1. hexagonal Ta2CSe(11-20) [P-6m2], t_film = 9.5 Å: PBE N(E) within ~0.2 eV of EF 0.420 states/eV per atom
2. MoSi2-type Cr2Al(100), t_film = 4.4 Å: r²SCAN (remark: doubtful) average distance from each atom to its closest neighbor 2.331 angstrom, film thickness measured between the outermost atomic centers 3.560 angstrom, closest atom–atom distance 2.205 angstrom
3. orthorhombic ordered Ta0.5Nb0.5As0.5P0.5(010) [Imm2], t_film = 8.5 Å: PBE specific surface energy 2.5 J m⁻²
4. AlBN2, (010) film, about 10 Å thick (on the ordered crystal's own axes): PBE+D4 calculated direct band gap 2.199 eV
5. hexagonal CdZnPF [P-6m2]: LDA N(E) within ~0.4 eV of EF 0.086 states/eV per atom
6. monoclinic ZrTaSnS6 [Cm]: PBE+D3(BJ) ΔHf -1.1 eV per atom
7. ordered Hf0.5Zr0.5S2, neutral vacant S site (Va_{S}) (next to 2 Hf and 1 Zr) in a sheet, supercell of 36 atoms: PBEsol vertical height h between the lowest and highest atoms 3.108 angstrom, mean outward relaxation of the nearest neighbours around the defect 0.385 angstrom, maximum host-atom displacement 0.386 angstrom
8. 2H-VS2, sheet, 3 monolayers: LDA N(E) within ~0.2 eV of EF 0.639 states/eV per atom, spin polarization near the Fermi level -17.77 %, maximum site-projected spin moment 0.780 μ_B
9. Ga5AsSb4 [R3m]: PBE+rVV10L (remark: doubtful) N(E) within ~0.4 eV of EF 0.044 states/eV per atom
10. tetragonal Fe2CoMn [P4/mmm]: PBEsol net spin moment 1.8 μ_B/atom
11. monoclinic TiHf2NbO8 [C2/m], F at the O position (F_{O}) (next to 2 Hf and 1 Nb), 12.5% F doping: LDA lattice constant a 9.346 angstrom, unit-cell edge length b 6.219 angstrom, unit-cell parameter c 4.746 angstrom, mean distance between the dopant and its 3 nearest neighbours 2.153 angstrom, lattice volume change on a per-atom basis -0.125 %
12. monoclinic ordered Ge1.5Si1.5N4 [C2], neutral vacant N site (Va_{N}) (site 3 of 4), supercell of 28 atoms: PBE maximum site-projected spin moment 0.622 μ_B
13. tetragonal Si4Ge3C [P-42m], neutral Ge on the Si site (Ge_{Si}), 32-atom supercell at -3% (001) epitaxial strain: WC N(E) within ~0.4 eV of EF 0.118 states/eV per atom
14. Pt3Ge [C2/m], (010) surface, 3.9 Å film: PBE electron work function 5.0 eV
15. diamond-cubic Ge(110), hydrogen-terminated film, 4.0 Å thick: RPBE ionization potential (IP) 4.9 eV
16. tetragonal NaSn5 [P-421m], Al at the Sn position (Al_{Sn}) (9-fold site), 1 out of 20: AM05 (remark: doubtful: it includes the strain energy of another functional's geometry) energy of substitution 0.6 eV